Calculated properties

Q: What does transition-state theory on rev-vdW-DF2//r²SCAN+rVV10 (no better than guessing on published processes) give for the initial uptake of (benzene)(1,3-cyclohexadiene)ruthenium with no inhibitor on bare Ru(0001) versus amorphous Al2O3 with 7.2 OH per nm² (precursor at 10 Pa) (remark: this method missed its lab check on sticking probabilities; first steps on ideal surfaces, not a film's selectivity; one patch of a glass that a learned potential made; the limits are for a further step that takes 1 s or no time; the slab has a lower form; this approach missed its lab check on selectivity; uptake on Al2O3 may be too low; uptake on Ru(0001) may be too high)?
A: The lower limit of log10 of the uptake rate on Ru(0001) over that on Al2O3 (150 °C) is 8.8, the lower limit of log10 of the uptake rate on Ru(0001) over that on Al2O3 (250 °C) is 8.3, the lower limit of log10 of the uptake rate on Ru(0001) over that on Al2O3 (350 °C) is 8.0, the upper limit of log10 of the uptake rate on Ru(0001) over that on Al2O3 (150 °C) is 13.1, the upper limit of log10 of the uptake rate on Ru(0001) over that on Al2O3 (250 °C) is 14.3 and the upper limit of log10 of the uptake rate on Ru(0001) over that on Al2O3 (350 °C) is 15.1.